DFT results

r²SCAN+D3(BJ) run on RbTaSI4 (space group C2) finished: min. optical phonon freq. at Γ (imag. as negative) = 43.29 cm⁻¹